Calculations on Pt4SnB2 (space group I4/mcm) with r²SCAN yield a magnetization M of 0.0 μ_B/atom. With r2SCAN, at 300 K with vibrations, we obtain for Mg2Co5SiB2 (space group P4/mbm) a r2SCAN volume at 300 K including vibrational effects of 10.28 Å^3/atom. Calculations on BaCuSbTe3 (space group Pmn21) with r²SCAN yield a mass per unit volume of 5.64 g/cc, a decomposition energy (negative if stable) of 12 meV per atom and an energy of cohesion of 3.32 eV/atom. Calculations on ZrTcZn (space group Cmcm) with GGA-PBE yield a formation energy from the elements of -0.1 eV/atom. With r2SCAN+rVV10, we obtain for GaGeS (space group R-3m) an electron DOS mass of 0.16 m₀, a lightest principal electron mass of 0.17 m₀, a largest principal value of the conduction-band effective mass tensor of 0.18 m₀, an interband spacing to the next-higher band at the electron band edge of 1.06 eV, a hole density-of-states effective mass of 1.61 m₀ and a smallest principal effective mass of holes of 0.26 m₀. Calculations on Y2CI2 (space group P-3m1) with r2SCAN+rVV10 yield a mean atomic volume of 27 Å^3/atom. With r2SCAN+rVV10, we obtain for Ca3BiCl3 (space group Pm-3m) a pressure coefficient of the mean refractive index of 16.23 10⁻³ per GPa, a stress-optical constant C_max of 23.4 per TPa and a largest longitudinal-mode acousto-optic figure of merit of 13.72 10⁻¹⁵ s³/kg. Calculations on SrMg2Ag2 (space group I4/mmm) with r²SCAN yield a minimum over directions of the r2SCAN phonon-limited resistivity ρ at 300 K of 9.24 μΩ cm, a maximum-to-minimum directional resistivity ratio from the r²SCAN functional of 1.28, a phonon contribution to the resistivity at 77 K (Ziman formula, r2SCAN meta-GGA) of 1.85 μΩ cm, a temperature coefficient of the phonon-limited resistivity at 300 K in r2SCAN of 0.353 % per K, a Drude relaxation time at 300 K (r2SCAN) of 14.7 fs and a ħω_p (r²SCAN) of 5.79 eV.